Simulation summary

We ran r2SCAN meta-GGA on ordered Hf0.5Zr0.5SSe (P1) (P1 order with 50% unlike pairs) and found that its total energy with respect to the C2 configuration with 67% unlike-atom pairs is 0.387 meV per atom.
We ran r2SCAN meta-GGA on ordered Mg0.5Zn0.5O (P3m1) (remark: doubtful: it includes the strain energy of another functional's geometry) and found that its total energy with respect to the Pmc21 structure is 2.13 meV per atom.
We ran HSE03 on ordered BiSbSe1.5Te1.5 (Cm) (at 4.5 GPa) and found that its calculated direct gap Eg,dir is 0.256 eV.
We ran DFT (PBEsol) on SrFI (P63/mmc) and found that its hole conductivity effective mass (directional harmonic mean) is 0.668 mₑ, its Voigt–Reuss–Hill shear modulus is 22.93 GPa, its VRH-averaged elastic modulus E is 58.09 GPa, its C11 is 85.71 GPa and its C12 is 38.99 GPa.
When LuGdIn2 (Fm-3m) is calculated with MACE-MPA-0 (machine-learned potential), the atomic volume is 27 Å3/atom.
Experiment gives unstrained CdGeAs2 (I-42d) a density of 5.6 g/cm³ (crystalline state). Experiment gives unstrained CdGeAs2 (tetragonal, I-42d) a = 5.943, c = 11.217 Å. When chalcopyrite cadmium germanium diarsenide (I-42d) (+1.5% biaxial strain in the (001) plane) is calculated with r2SCAN meta-GGA, the a-axis length is 6.074 Å, the cell parameter along the c axis is 11.10 Å, the mass density is 5.429 g/cm3, the mean nearest-neighbour distance is 2.508 Å, the distance from arsenic to the closest atom in its first coordination shell is 2.454 Å and the maximum distance from As to its first-shell neighbors is 2.669 Å.
We ran DFT (PBEsol) on VNbSe4 (Cmmm) (+2% biaxial strain in the (001) plane, other dimensions held) and found that its net magnetization is 0.1 μ_B/atom.
When Li2PbSb2O7 (I4/mmm) is calculated with MACE-MPA-0 (machine-learned potential), the C44 is 75.90 GPa.
When nickel monoxide (NiO) (R-3m) (+1% uniaxial strain along [11-20]) is calculated with DFT (PBEsol), the average transverse strain is -0.375 %.
When ordered AlP0.4As0.6 (I-4m2) (-2% uniaxial strain along [100]) is calculated with DFT-LDA, the calculated energy gap is 1.1 eV.
When pyrochlore lutetium dititanate (-2% biaxial strain in the (001) plane) is calculated with MACE-MPA-0 (machine-learned potential), the E_strain is 11.82 meV per atom and the avg. in-plane stress (+ = tension) is -8.449 GPa.
We ran r2SCAN meta-GGA on YbPd2Pb2 (I4/mmm) and found that its mean density of states in a window of roughly ±0.2 eV centred on EF is 0.419 states/eV per atom.